DFT results

Within WC, the (10-10) surface of hexagonal Ga6LaCa2 (P6/mmm, hexagonal) (d_slab = 6.4 Å) is found to have a WF of 3.7 eV.